| formula | space group | theory | remark | formation energy [eV atom⁻¹] |
|---|---|---|---|---|
| orthorhombic Ba2Lu2S5 | Ima2, orthorhombic | SevenNet-0 (machine-learned potential) | - | -2.06 |
| Al3As2Se | P-3m1 | HSE | doubtful: it includes the strain energy of another functional's geometry | -0.44 |
| tetragonal Fe3Pt2Co5 | P4/mmm, tetragonal | SevenNet-l3i5 (machine-learned potential) | - | -0.10 |
| orthorhombic Pb2SnHgTe4 | Cmmm, orthorhombic | PET-MAD-S 1.6 (machine-learned potential) | - | -0.34 |
| orthorhombic NbZr2N | Immm, orthorhombic | rMS-RPBEl | doubtful: it includes the strain energy of another functional's geometry | -0.74 |
| rhombohedral Y3Ni3Zn2N2 | R-3m, rhombohedral | GGA-PBEsol | - | -0.44 |
| rhombohedral SrPd4O8 | R-3m, rhombohedral | SCAN+rVV10 | doubtful: it includes the strain energy of another functional's geometry | -0.96 |
| tetragonal Cs2WF5 | P4/mmm, tetragonal | HSE | doubtful: it includes the strain energy of another functional's geometry | -2.32 |